Computed values

Q: What does mBEEF give for AgCuRb2Te2 (space group P-6m2)?
A: The electron effective mass is 0.10 m_e.

Task: estimate the PBEsol result for NaMgAsO4 (space group I-4).
Answer: electron effective mass 0.48 m_e

Q: What does MS1 give for Sc2InAlN4 (space group R-3m)?
A: The electron effective mass is 0.55 m_e.

Q: What does r2SCAN give for NaCl-type sodium bromide (+2% axial strain in the [110] direction)?
A: The electron effective mass is 0.33 m_e.

Task: estimate the r2SCAN+D3(BJ) result for MgAg$_{2}$SiS$_{4}$ (space group I$\bar{4}$2m).
Answer: electron effective mass 0.26 m_e

Q: What does r2SCAN+D4 give for Cs$_{2}$Rb$_{3}$AgO$_{2}$Te (space group Pmm2) (remark: doubtful)?
A: The electron effective mass is 0.63 m_e.

Task: estimate the PBEsol result for SrAlInSnO$_{6}$ (space group R3).
Answer: electron effective mass 0.35 m_e

Q: What does PBEsol give for Ca$_{2}$PtSe (space group P4/mmm) (remark: doubtful: two programs disagree under PBEsol)?
A: The electron effective mass is 0.14 m_e.